Calculated properties

Within TM, Sr_i^{0} in SrRu2GeAs (#107) (25-atom cell, from the pure elements) (remark: doubtful: it includes the strain energy of another functional's geometry) is found to have an energy of formation of 4.50 eV. V_S^{0} in Pt3TeSSe4 (#156) (36-atom cell, from the pure elements) was studied in rev-vdW-DF2 (remark: doubtful: it includes the strain energy of another functional's geometry), where its energy of formation equals 1.67 eV. Within r2SCAN+rVV10, a neutral Na-on-Sr antisite in NaSr2RuO6 (P21/c) (40-atom cell, from the pure elements) (remark: doubtful: it includes the strain energy of another functional's geometry) is found to have an energy of formation of 4.60 eV. A neutral O vacancy (next to 1 B and 1 P) in SrBPO5 (P3121) (24-atom cell, from the pure elements) was studied in DFT (PBEsol), where its energy of formation equals 4.91 eV. Within HSE06 hybrid DFT, Al_Ti^{0} (next to 2 Al and 10 Ti) in Ti7Al (#225) (32-atom cell, Ti-rich) (remark: doubtful: it includes the strain energy of another functional's geometry) is found to have an energy of formation of -0.49 eV. V_W^{0} (next to 2 S and 4 Se) in WSSe (#6) (24-atom cell, from the pure elements) was studied in DFT-LDA (remark: doubtful: it includes the strain energy of another functional's geometry), where its energy of formation equals 5.12 eV. Within DFT-LDA, a neutral Fe vacancy in Ca2FeIrO6 (C2/m) (40-atom cell, from the pure elements) (remark: not the ground state; doubtful: it includes the strain energy of another functional's geometry) is found to have an energy of formation of 4.18 eV. Within r2SCAN+D3(BJ), a neutral Zn vacancy (site 3 of 3) in MgAu6Zn5 (C2/m) (24-atom cell, from the pure elements) is found to have an energy of formation of 0.74 eV. A neutral Ge vacancy (site 4 of 5) in Ge5Si5C2 (P1) (24-atom cell, from the pure elements) was studied in MS1 (remark: doubtful: it includes the strain energy of another functional's geometry), where its energy of formation equals 1.69 eV. Cu_Si^{0} in LuCu2Si2 (#139) (25-atom cell, from the pure elements) was studied in PET-OMAD-S (machine-learned potential), where its energy of formation equals 1.06 eV. A neutral Xe interstitial in SrAg2Al3 (P6/mmm) (36-atom cell, from the pure elements) was studied in DFT (PBEsol), where its energy of formation equals 5.14 eV. A neutral Si-on-Ge antisite (site 4 of 4) in GeSiC (P1) (48-atom cell, from the pure elements) was studied in DFT-LDA (remark: doubtful: it includes the strain energy of another functional's geometry), where its energy of formation equals -0.50 eV. As_Sc^{0} (next to 2 As, 1 S and 3 Te) in Sc8As3Te4S (#166) (32-atom cell, from the pure elements) was studied in DFT (PBEsol), where its energy of formation equals 3.39 eV. Within r2SCAN meta-GGA, Rh_Zn^{0} (next to 4 Rh and 4 Zn) in Sr2Rh5Zn5 (#47) (24-atom cell, from the pure elements) is found to have an energy of formation of 0.53 eV. Within PET-MAD-S 1.6 (machine-learned potential), V_Se^{0} in Sc4As3Se (#65) (32-atom cell, from the pure elements) is found to have an energy of formation of 4.65 eV. Within PET-OMat-S (machine-learned potential), V_Ca^{0} (8-fold site) in Ca3Ga3Si (#2) (28-atom cell, from the pure elements) is found to have an energy of formation of 2.04 eV. A neutral Te vacancy (5-fold site) in Pd2SnTe3Se3 (Cm) (27-atom cell, from the pure elements) was studied in MS-B86bl (remark: doubtful: it includes the strain energy of another functional's geometry), where its energy of formation equals 0.32 eV. Within GAM, a neutral W vacancy (site 1 of 5) in W5AlN6 (P3m1) (48-atom cell, from the pure elements) (remark: doubtful: it includes the strain energy of another functional's geometry) is found to have an energy of formation of 0.08 eV. V_Sc^{0} (site 2 of 2) in YScN2 (#47) (24-atom cell, from the pure elements) was studied in r2SCAN meta-GGA, where its energy of formation equals 10.29 eV. Within MACE-MPA-0 (machine-learned potential), V_N^{0} (site 3 of 3) in Zr4N3 (#160) (28-atom cell, Zr-rich) is found to have an energy of formation of -0.50 eV. Within SevenNet-l3i5 (machine-learned potential), S_P^{0} in UPS (#129) (24-atom cell, from the pure elements) is found to have an energy of formation of -0.36 eV. Within HSE06 hybrid DFT, V_Ba^{0} in Ba3Au4 (#148) (28-atom cell, Au-rich) (remark: doubtful: it includes the strain energy of another functional's geometry) is found to have an energy of formation of 0.07 eV. V_V^{0} in Nb4VN5 (#187) (40-atom cell, from the pure elements) was studied in vdW-DF2 (remark: doubtful: it includes the strain energy of another functional's geometry), where its energy of formation equals 2.98 eV. V_Si^{0} (site 2 of 2) in Pt2Pd4GeSi2 (#1) (27-atom cell, from the pure elements) was studied in DFT (PBEsol), where its energy of formation equals 3.01 eV.